We ran vdW-DF on the point defect Ni_Cu in Al₆CuAg (Pmmm) (sublattice concentration 1/4) (remark: doubtful: it includes the strain energy of another functional's geometry) and found that its substitution energy E_sub is -0.6 eV.

When N substituting for O in InCu3O2 (R-3m) (1 in 8) is calculated with revPBE (remark: doubtful: it includes the strain energy of another functional's geometry), the substitution energy E_sub is 2.4 eV.

When the point defect Sr_Ba (site 2 of 2) in SnHf₂Ba₃O₉ (P4/mmm) (sublattice concentration 1/6) is calculated with PBEsol, the substitution energy E_sub is 0.2 eV.

When P substituting for As (site 4 of 6) in In5AlAs6 (P1) (1 in 12) is calculated with LDA (remark: doubtful: it includes the strain energy of another functional's geometry), the substitution energy E_sub is 0.0 eV.

When the point defect Tl_In in Al₃InC₃ (P6̄m2) (sublattice concentration 1/4) is calculated with LDA, the substitution energy E_sub is 0.4 eV.

We ran PET-OMat-S (machine-learned potential) on the point defect Nb_Mo in MoTaS₄ (P6̄m2) (-1.2% (0001) epitaxial strain, dopant fraction 1/4) (remark: doubtful: it includes the strain energy of another functional's geometry) and found that its substitution energy E_sub is -0.4 eV.

When the point defect N_C (site 4 of 6) in MoSiC₂ (P3m1) (sublattice concentration 1/24) is calculated with r2SCAN (remark: doubtful: it includes the strain energy of another functional's geometry), the substitution energy E_sub is -1.5 eV.

When the point defect Cd_In (site 6 of 6) in In₃As₂Sb (P1) (sublattice concentration 1/12) is calculated with PET-MAD-S 1.6 (machine-learned potential), the substitution energy E_sub is 0.6 eV.

We ran SevenNet-l3i5 (machine-learned potential) on Ga substituting for Sn (site 3 of 4) in SnGe (P3m1) (1 in 16) and found that its substitution energy E_sub is 0.0 eV.

When the point defect Pb_In in indium bismuthide (InBi) (P4/nmm) (sublattice concentration 1/16) is calculated with SevenNet-l3i5 (machine-learned potential), the substitution energy E_sub is 0.1 eV.

When Bi substituting for Sn (next to 2 S and 4 Se) in a sheet of Sn2GeSSe5 (1 in 6) is calculated with r2SCAN, the substitution energy E_sub is 1.1 eV.

When Se substituting for P in AlGaNP (R3m) (1 in 7) is calculated with PET-OMat-S (machine-learned potential), the substitution energy E_sub is -0.4 eV.